Crystal  Space group  System  Theory  Remark  Result
Si(100)-(2×1), with one OH and one H on each dimer, and every OH on the same side of the row  -  surface Si atom (bonded to 3 Si, and to Cl of the adsorbate; 1.6 Å below the adsorbate-free surface's top heavy atom) beside reacted SiHCl3 (split into Cl2H2OSi (with OH from the slab, with no bond to the surface) and Cl (on Si)), coverage 0.85 per nm²  r2SCAN on r2SCAN+rVV10 geometries  other products may be lower  Bader charge on Si in the ground state 0.51 e; Q_Bader of Si (final state, incl. core-hole charge) -0.55 e
a free-standing (101) film of 10 cation layers cut from tetragonal (P42/nmc) HfO2  -  indexed on a 3.6 × 3.6 × 5.2 Å cell, bare  one-shot HSE06 on r2SCAN+rVV10 orbitals and geometries  not checked against measurements  surface energy per unit area (mean of both faces) 1.2 J/m^2; ΔE vs. bulk monoclinic (P21/c) 322.4 meV per cation; polymorph energy of the bulk from which the slab was cut, measured from the monoclinic (P21/c) bulk 155.5 meV per cation
α-SnO  P4/nmm, #129  Mo_i, with the pure elements as reservoirs  r2SCAN+rVV10 with HSE06 band edges  an unsure finite-size correction; a lower state may be missing; not checked against measurements  formation energy with the Fermi level at midgap 3.83 eV; favoured charge state with the Fermi energy at the middle of the band gap 1 e
amorphous Ga-Zn oxide (Ga:Zn = 1:5)  -  Ga atom (bonded to 4 O; 3.97 Å from the defect) at an O vacancy holding one H (charge -1; as H on metal; the missing O was bonded to 4 Zn; nearest metals Zn at 1.8 Å, Zn at 1.8 Å, Zn at 2.2 Å, Zn at 2.7 Å and Zn at 3.3 Å)  HSE06 on r2SCAN geometries  such values missed their lab check; a learned potential made the glass; metals trap two of the electrons, and in HSE06 such forms are almost never as stable as charge +1  C_Q(⁷¹Ga) -17.9 MHz
amorphous TiO2 with 4.1 OH per nm²  -  reaction O-H* + MoO2Cl2 → O-MoO2Cl* + HCl at a full inhibitor layer of trimethoxy(propyl)silane (bound by Si(nPr)(OMe)3 + H* → SiC5H13O2* + CH4O; 2.0 per nm²), 1.46 nm² cell, gas at 10 Pa  transition-state theory on ωB97M-V//r2SCAN+rVV10  not checked against measurements; from a constrained structure, not a true saddle; one patch of a glass that a learned potential made; the products lie above the transition state; with estimated vibrations  Ea(from adsorbed state, 400 °C) in the Arrhenius rate law 0.81 eV; log10(k/s⁻¹) from the adsorbed state at 400 °C 7.1; log10 γ (γ = reaction probability per collision) at 400 °C -0.7
MoF5 adsorbed on the Mo(321) surface  -  -  optB88-vdW//rev-vdW-DF2  the same calculation in rev-vdW-DF2 missed its lab check; some starts fell apart, so it may be short-lived  adsorption energy, with more negative values meaning stronger binding -4.81 eV; formation energy, ΔE_form, using solid Mo, HF gas and H2 gas as references -5.84 eV
4H-SiC  P63mc, #186  Si_C–O_i, 4H polytype, charge +2, C1 symmetry, local vibrational mode: the highest of 5, mostly of atoms other than the defect's O and Si, in a phonon gap  RPBE at r2SCAN's lattice  its lab check passed, but had no case like this  ν_harm 705 cm^-1
dimerized Ge(100)-(2×1) with one terminal Ge-H bond per dimer atom  -  etch step (*Ge)2GeF2 + HF(g) + H2O(g) → (*Ge)GeF3 + *GeH + H2O(g) (HF breaking the Ge-Ge back bond, with H2O as the proton's relay; once the site has reacted with 1 HF), 1.28 nm² cell  HSE06-D3(BJ)//r2SCAN+rVV10 with a ωB97M-V cluster correction  not checked against measurements  total binding energy of the two coadsorbed reactants relative to the free molecules and surface (negative if bound) -0.89 eV; energy of reaction for infinitely separated reactants and products -0.09 eV; ΔE_rxn from isolated reactants to adsorbed products (before desorption) -0.41 eV; energy required to desorb the volatile reaction product 0.32 eV
amorphous In-Zn mixed oxide with a molar In-to-Zn ratio of 1:1  -  In atom (bonded to 5 O; 2.98 Å from the defect) at interstitial H (charge +1; as a hydroxyl; nearest metals Zn at 2.2 Å, Zn at 2.4 Å, Zn at 2.5 Å, In at 2.6 Å and In at 2.7 Å)  LAK on r2SCAN geometries  such values missed their lab check, which had only other elements; a learned potential made the glass; includes a lasting rearrangement of the glass  ¹¹⁵In nuclear quadrupole coupling constant (C_Q) -353 MHz
amorphous SiO2 with 4.1 OH per nm²  -  reaction [C2H3O2]* + TiCl4 → Cl* + [C2H3O2]TiCl3 at a full inhibitor layer of acetic acid (bound by AcOH + OH* → C2H3O2* + H2O; 3.4 per nm²), less one molecule per cell,, 1.45 nm² cell  r2SCAN+rVV10  not checked against measurements; one patch of a glass that a learned potential made; the slab has a lower form  reaction energy before product desorption, relative to the separated reactants -0.64 eV; reaction energy including product desorption, relative to the separated reactants 0.26 eV
interstitial oxygen in amorphous indium gallium oxide (In:Ga = 1:5)  -  at a site where it rests at charge 0 as a peroxide ion, with O bonded to Ga at 1.95 Å, Ga at 1.98 Å, and O bonded to Ga at 1.92 Å, In at 2.58 Å, Fermi level at the conduction band minimum, against ½O2  HSE06 hybrid DFT  a learned potential made the glass; not checked against measurements, and a related check on crystals missed; a single hole may be bound too weakly; one site in one model  formation energy of the defect in the -1 charge state -0.16 eV
the gas-phase dissociative ionization e⁻ + ZrHF → ZrF + H⁺ + 2 e⁻  -  -  CCSD(T)//ωB97X-D3(BJ)  not checked against measurements; a ground state's spin is unsure  minimum energy thermochemically required for the reaction at 0 K 16.39 eV
monoclinic (P21/c) HfO2 with Sr on 3.12% of the cation sites and compensating vacancies on 1.56% of the O sites  -  clamped to the polar phase's (001) plane at -2% biaxial strain, in its own lowest orientation, one quasi-random Hf31SrO63 cell  r2SCAN meta-GGA  not checked against measurements  mean static k value at fixed strain 17.0; static εzz at fixed strain, z along the film normal, the long axis along z and the twofold axis normal to z 14.9; average high-frequency dielectric constant ε∞ 4.54; smallest principal value of εr^S (static) 14.4; intermediate principal low-frequency dielectric constant at constant strain, ionic plus electronic 18.1; highest principal static k value at fixed strain 18.5
hydrogen-occupied oxygen vacancy (one H) in a-In-Ga-Zn-O, metal atomic ratio In:Ga:Zn = 1:3:2  -  -  r2SCAN meta-GGA  a learned potential made the glass; not checked against measurements  σ(ΔE) over sites per H for vacancy filling from H2(g), q_empty = 0, q_filled = +1, EF = E_CBM 0.47 eV; σ(ΔE) over sites per H for vacancy filling from H2(g), q_empty = +2, q_filled = +1, EF = E_CBM 0.58 eV
gaseous SiCl3(OSiH3)⁺  -  doublet, cation of: trichloro(siloxy)silane  ωB97X-D3(BJ)  -  Hirshfeld partial charge on the central silicon atom 0.48 e; lowest Cl Hirshfeld atomic charge 0.02 e; maximum Cl partial atomic charge (Hirshfeld) 0.15 e; Hirshfeld charge on the siloxo ligand 0.33 e; Hirshfeld spin population on the central Si atom 0.02; minimum Cl atomic spin population (Hirshfeld) 0.00
an isolated pair of neutral In and Ta atoms  -  lowest electronic state found, spin-unrestricted  scalar-relativistic r2SCAN  -  net number of unpaired spins at a separation of 1.6 Å 4; net number of unpaired spins at a separation of 1.8 Å 2; net number of unpaired spins at a separation of 2 Å 6; net number of unpaired spins at a separation of 2.2 Å 6; net number of unpaired spins at a separation of 2.4 Å 6; net number of unpaired spins at a separation of 2.6 Å 4